Computed values

## a single Cu adatom on Al(111) under 1.5% of biaxial compression
r²SCAN+rVV10 results
minimum adatom–Al distance at the TS of the lowest-barrier hop: 2.32 Å
elevation above the unadsorbed surface's outermost atom at the activated state of the easiest hop: 1.59 Å
size of the adatom's Hirshfeld spin moment at the activated state of the easiest hop: 0.00 Bohr magnetons